Simulation summary

At the DFT-r2SCAN level, rhombohedral TeSeO₆ (R3̄) (uniaxially strained by +1.2% along [0001]) shows a unit-cell parameter a of 4.764 Å, a c of 12.79 Å, a ρ of 5.996 g/cm³, a nearest-neighbor distance averaged over all atoms of 1.816 Å, a minimum first-shell distance around O of 1.799 Å and a largest O–ligand distance in the first coordination shell of 1.935 Å.